polar orthorhombic (Pca21) ZrO2 with Y on 12.5% of the cation sites, Si on 6.25% of the cation sites and compensating vacancies on 3.12% of the O sites (stress-free, one quasi-random Zr26Y4Si2O62 cell, single domain, axis 1 the long one and 3 along the polarization as counted from fluorite) was studied in DFT-LDA (remark: not checked against measurements; the polar phase is strongly distorted), where its elastic constant C11 equals 314 GPa, its elastic constant C22 equals 372 GPa, its elastic constant C33 equals 354 GPa, its elastic constant C23 equals 126 GPa, its elastic constant C13 equals 112 GPa and its elastic constant C12 equals 131 GPa.
Within GGA-PBEsol, HfO2 in the polar orthorhombic Pca2_1 structure with S substituted on 3.12% of the anion sites (σ = 0, Hf32O62S2 simulation cell, monodomain, direction 1 = longest axis, direction 3 = +P defined from the fluorite structure) (remark: not checked against measurements) is found to have an elastic constant C11 of 384 GPa, an elastic constant C22 of 367 GPa, an elastic constant C33 of 353 GPa, an elastic constant C23 of 128 GPa, an elastic constant C13 of 115 GPa and an elastic constant C12 of 160 GPa.
Within r²SCAN+rVV10, Hf0.25Zr0.75O2:Gd (Pca2₁, 6.25% cation-site substitution, 1.56% of O sites vacant for charge balance) (zero stress, single Zr23Hf7Gd2O63 SQS, single domain, axis 1 ∥ long axis, axis 3 ∥ P (fluorite reference)) (remark: not checked against measurements) is found to have an elastic constant C11 of 363 GPa, an elastic constant C22 of 372 GPa, an elastic constant C33 of 366 GPa, an elastic constant C23 of 122 GPa, an elastic constant C13 of 112 GPa and an elastic constant C12 of 145 GPa.
Within r2SCAN meta-GGA, wurtzite-structure ZnO with 4.17% cation-site occupancy by cerium and 4.17% charge-compensating metal-site vacancies (no applied stress, one SQS realization with cell contents Zn44Ce2O48, uniformly poled (one domain)) (remark: not checked against measurements) is found to have an elastic constant C11 of 191 GPa, an elastic constant C12 of 113 GPa, an elastic constant C13 of 102 GPa, an elastic constant C33 of 211 GPa and an elastic constant C44 of 37 GPa.
Within DFT-LDA, Sc,P-codoped polar orthorhombic HfO2 (Pca2₁) with 3.12% Sc and 3.12% P on the cation sites (zero stress, single Hf30ScPO64 SQS, single domain, axis 1 ∥ long axis, axis 3 ∥ P (fluorite reference)) (remark: not checked against measurements) is found to have an elastic constant C11 of 386 GPa, an elastic constant C22 of 382 GPa, an elastic constant C33 of 378 GPa, an elastic constant C23 of 137 GPa, an elastic constant C13 of 127 GPa and an elastic constant C12 of 153 GPa.
polar orthorhombic Hf0.5Zr0.5O2 (space group 29) with a cation-site Ti fraction of 12.5% (film orientation (111), biaxial strain +2%, alloy model: one Hf14Zr14Ti4O64 SQS, domain state: single, tensor axes: 1 = long axis, 3 = P direction from the fluorite reference) was studied in r2SCAN meta-GGA (remark: not checked against measurements), where its elastic constant C11 equals 152 GPa, its elastic constant C22 equals 343 GPa, its elastic constant C33 equals 332 GPa, its elastic constant C23 equals 93 GPa, its elastic constant C13 equals 7 GPa and its elastic constant C12 equals 49 GPa.